Simulation summary

RPBE run on adsorbed Mo monomer on Cl-modified Rh(111) (¼ ML Cl) (remark: the same calculation in r2SCAN+rVV10 missed its lab check on metal adatoms; the adatom is metastable, as it's lower once it enters or rearranges the surface; the added element's arrangement is assumed) finished: atomic adsorption energy with respect to the isolated atom (negative means binding) = -3.507 eV
r2SCAN+rVV10//rev-vdW-DF2 run on SiN adsorbed on the Si-terminated CoSi2(111) surface (remark: the same calculation in rev-vdW-DF2 missed its lab check) finished: ΔEf (vs. NH3(g), SiH4(g), H2(g)) = 0.24 eV